Computed values

Calculations on bixbyite-type N₂OZr₂ in Ibca, orthorhombic with DFT (r2SCAN) yield an E_form of -2.39 eV/atom. Calculations on NpPt₃ in P6₃/mmc, hexagonal with DFT (PBEsol) yield an E_form of -0.47 eV/atom. Calculations on a C₃Ta₂Zr₂(31-1) slab in C2/m, monoclinic with DFT (r2SCAN) yield a surface formation energy of 2.07 J m⁻². Calculations on a Bi₂CaO₄(10-1) slab in C2/c, monoclinic with DFT (r2SCAN) yield a surface formation energy of 0.28 J m⁻². With r2SCAN+DMFT at 600 K with a fixed double counting, we obtain for L10 FePd (double counting: fixed, kelvin: 600) a spectral weight on magnetic ions normalised to the total at the poorer edge of the DMFT energy gap, assigned 0 if there is no gap or a broad band sets it of 0.00 %. With DFT (r2SCAN), we obtain for La₃Sb₂Se₃ in I4/mmm, tetragonal a net magnetic moment μ of 0.00 Bohr magnetons per atom. With hybrid DFT (HSE06), we obtain for C₁₆F₄₈RuS₇ in Cm, monoclinic a calculated band gap of 3.00 eV. Calculations on Li₃O₄V in P-43m, cubic with r2SCAN+U yield a bulk modulus B_0 of 72 GPa. With HSEsol, we obtain for Ba4SbI5 in Immm an E_form of -1.85 eV/atom. With hybrid DFT (HSE06), we obtain for Ge₁₅O₄₈OsTi₈ in P1, triclinic an E_form of -2.11 eV/atom. With DFT (r2SCAN), we obtain for a β-O₂Pt(120) slab in Pnnm, orthorhombic a surface formation energy of 1.73 J m⁻². Calculations on C₈Ta₄Y₄Zr₃ in C2/m, monoclinic with DFT (r2SCAN) yield a G-modulus of 94 GPa and a Young's modulus E of 228 GPa. Calculations on a cation-ordered wurtzite N₄WZn₃(010) slab with DFT (r2SCAN) yield an ionization energy of 5.57 eV. With DFT (r2SCAN), we obtain for As₂PbW₉ in P4/mmm, tetragonal a volume per atom of 17.2 Å3/atom. With r2SCAN+rVV10, we obtain for Mo₂O₁₁Ta₂ in R-3m, rhombohedral an E_form of -2.56 eV/atom. With DFT (r2SCAN), we obtain for V4TcRu in Cmmm a bulk modulus B_0 of 250 GPa. With DFT (r2SCAN), we obtain for the (001) surface of BiInO3 in Pna21 (remark: may be polar) a surface formation energy of 0.90 J m⁻². Calculations on Ba₂PdRh in P-3m1, trigonal with DFT (r2SCAN) yield a bulk modulus B_0 of 45 GPa. Calculations on the (043) surface of Tl2Mg11Cd4Te16 in Cm with DFT (r2SCAN) yield a surface formation energy of 0.29 J m⁻². Calculations on a neutral Ni vacancy in WMo2Ni3Pd3 in Pmmn with DFT (r2SCAN) yield a total magnetic moment difference (cell with one vacancy minus perfect cell) of 0.00 Bohr magnetons. With DFT (r2SCAN), we obtain for an Al₃AsS₃(100) slab in Cmc2₁, orthorhombic a surface formation energy of 0.64 J m⁻². With SCAN, we obtain for GeNaO₅Ta in C2/c, monoclinic an E_form of -2.48 eV/atom. Calculations on a carbon dopant on a nitrogen site (C_N) in CdN₂Si in Pna2₁, orthorhombic with the study of a defect (r2SCAN+rVV10, against HSE06's band edges) yield a mid-gap defect formation energy in the most favourable chemical-potential limit of 3.66 eV. Calculations on C₁₅Hf₄Zr₁₂ in Im-3m, cubic with DFT (r2SCAN) yield a net magnetic moment μ of 0.00 Bohr magnetons per atom. Calculations on Co₃Hf₂Nb in R-3m, rhombohedral with DFT (r2SCAN) yield a net magnetic moment μ of 0.00 Bohr magnetons per atom. Calculations on KO₃W in Pn-3, cubic with DFT (r2SCAN) yield a ρ_calc of 6.35 g/cm³, an energy above the convex hull of competing phases of 77 meV per atom and a cohesive energy (E_coh) of 5.72 eV/atom. Calculations on Mn2Co4AlSb in I41/amd with DFT (r2SCAN) yield a bulk modulus B_0 of 190 GPa. Calculations on F₄Ti in P1, triclinic with r2SCAN+U+rVV10 yield a bulk modulus B_0 of 18 GPa. With hybrid DFT (HSE06), we obtain for O₃Pb₂ in R3c, rhombohedral a calculated E_g^dir of 1.88 eV, a calculated fundamental gap including spin–orbit effects of 1.19 eV, a ρ_calc of 10.08 g/cm³ and an energy above the convex hull of competing phases of 76 meV per atom. Experiment gives O3Pb2 (monoclinic, P21/c) a density of 10.05 g/cm³. Calculations on AsMg₃N in Imma, orthorhombic with r2SCANh yield an E_form of -0.91 eV/atom. With DFT (r2SCAN), we obtain for an As₂CdMg₂(10-10) slab in P6₃mc, hexagonal an ionization energy of 4.45 eV. With DFT (r2SCAN), we obtain for Cu2HgSnSe3S in Cm a minimum swap energy ΔE_swap over pairs of unlike atoms of 0.17 eV.